{"formula": "tetragonal MgNiO₂", "sg": "P4/mmm, No. 123", "case": "(110) slab", "xc": "r2SCAN", "specific surface energy [J/m²]": 1.12}
{"formula": "orthorhombic PtSnO₄", "sg": "Pnma, No. 62", "case": "temperature: 300", "xc": "HSE06", "largest principal value of the lattice thermal conductivity tensor at room temperature (HSE06, phonon BTE) [W/(m K)]": 102.68, "mean lattice contribution to the thermal conductivity at room temperature with all elements monoisotopic (Boltzmann equation, HSE06) [W/(m K)]": 50.62, "relative contribution of four-phonon processes to the scattering of heat-carrying modes at room temperature, from the Boltzmann transport equation with HSE06 [%]": 4.0, "HSE06 BTE mean free path Λ50 at 50% thermal conductivity accumulation at room temperature [nm]": 146.1, "a-axis lattice thermal conductivity at room temperature (BTE, HSE06) [W/(m K)]": 34.96, "κ_lat along the b axis at room temperature from the phonon Boltzmann equation in HSE06 [W/(m K)]": 102.68}
{"formula": "tetragonal Cu₃Zn", "sg": "I4/mmm, No. 139", "xc": "r2SCAN", "incompressibility [GPa]": 149}
{"formula": "cubic CaMgNi₄", "sg": "F4̄3m, No. 216", "xc": "a learned potential, Reuss's bound at 300 K, on a structure that the potential relaxed and DFT didn't", "Reuss-averaged bulk modulus BR at room temperature (ML potential) [GPa]": 99.7}
{"formula": "monoclinic GeSiB₂As₄O₁₃", "sg": "P2₁, No. 4", "case": "(101) slab", "xc": "r2SCAN", "specific surface energy [J/m²]": 0.97}
{"formula": "orthorhombic MgCu₆Ga₆", "sg": "Immm, No. 71", "xc": "r2SCAN", "incompressibility [GPa]": 112}
{"formula": "hexagonal Ni₃InSn₂", "sg": "P6/mmm, No. 191", "xc": "r2SCAN", "resistivity ρ at 300 K [uOhm cm]": 8.3}
{"formula": "triclinic LiLa₃Y₃Al₃Se₁₄", "sg": "P1, No. 1", "xc": "r²SCAN+rVV10", "E_f [eV/atom]": -1.76}
{"formula": "orthorhombic GaO", "sg": "Pnnm, No. 58", "case": "(110) slab", "xc": "r2SCAN", "E_vac − E_VBM [eV]": 7.20}
{"formula": "orthorhombic NH₄In₄I₅", "sg": "Cmm2, No. 35", "xc": "DD-RSH-CAM with spin-orbit coupling", "theoretical band gap [eV]": 2.05}
{"formula": "cubic Cs₂Ni₂W₃O₁₂", "sg": "P2₁3, No. 198", "xc": "r2SCAN", "volume [Å³ per atom]": 16.5}
{"formula": "cubic La₃MgO", "sg": "Pm3̄m, No. 221", "xc": "r²SCAN+rVV10", "second-largest principal plasma energy ħω_p as a fraction of the largest": 1, "solar-weighted absorptance of a planar surface [%]": 37, "T_vis (daylight, 200 nm thick film) [%]": 0.00, "−ε′/ε″ (555 nm)": 0.79, "R at 555 nm [%]": 67, "reflectivity difference ΔR between polarisations at λ = 555 nm [points]": 0}
{"formula": "orthorhombic SiPF₇", "sg": "Pmn2₁, No. 31", "xc": "r²SCAN+rVV10", "incompressibility [GPa]": 9}
{"formula": "Be2GeS4", "sg": "I-42m", "xc": "r2SCAN", "optical dielectric constant calculated with r2SCAN": 5.64}
{"formula": "TaNbS4", "sg": "P-6m2", "xc": "vdW-DF-cx", "E_f [eV/atom]": -1.13}
{"formula": "cubic Pr₄OsTl", "sg": "F4̄3m, No. 216", "xc": "r2SCAN", "ρ_calc [g/cc]": 8.93, "energy relative to competing phases [meV atom⁻¹]": 21, "total DOS at the Fermi energy [per eV per atom]": 0.63}